Simulation summary

Task: estimate the transition-state theory on RPBE//r2SCAN+rVV10 result for the reaction In-O-H* + ZrCl4 → In-O-ZrCl3* + HCl (next cycle's ligand exchange; following O-H* + InMe3 → O-InMe2* + CH4 and then O-InMe2* + H2O → O-InMe(OH)* + CH4 and then O-InMe(OH)* + H2O → O-In(OH)2* + CH4; the grafted In is bonded to one O and one OH of the surface) on α-cristobalite SiO2(101) with 4.9 single silanols per nm² (1.63 nm² cell) (remark: r2SCAN+rVV10 missed its lab check on barriers; a lower path may exist; the starting surface has a lower form).
Answer: log10 of the rate constant of crossing the barrier in s⁻¹ (from the adsorbed state, 100 °C) 0.0, log10 of the rate constant of crossing the barrier in s⁻¹ (from the adsorbed state, 200 °C) 2.8, log10 of the rate constant of crossing the barrier in s⁻¹ (from the adsorbed state, 300 °C) 4.7 and log10 of the rate constant of crossing the barrier in s⁻¹ (from the adsorbed state, 400 °C) 6.0